ωB97M(2)//PBE0-D3(BJ) predicts that the gas-phase reaction Al(C2H5)2(acac) → Al(C2H5)2 + acac (acac: acetylacetonate) (remark: not checked against measurements) has a reaction enthalpy at 298 K of 580.4 kJ/mol.
r2SCAN+rVV10//PBE0-D3(BJ) predicts that the gas-phase reaction Al(CH3CH(CH3)O)Cl2 → Al(CH3CH(CH2)O)Cl + HCl (remark: not checked against measurements) has a reaction enthalpy at 298 K of 249.5 kJ/mol.
PW6B95-D3(BJ)//ωB97X-D3(BJ) predicts that the gas-phase reaction HfI4 + SiF(OH)(OSiH3)2 → Hf(OSiF(OSiH3)2)I3 + HI (second reactant: a molecular model of a silanol beside a fluoride; surface modeled: silica) (remark: not checked against measurements) has a reaction enthalpy at 298 K of -35.4 kJ/mol.
r2SCAN-D4//ωB97X-D3(BJ) predicts that the metathesis reaction MoI4 + Si2H6 → MoHI3 + SiH3SiH2I in the gas phase (remark: not checked against measurements) has a reaction enthalpy at 298 K of 54.7 kJ/mol.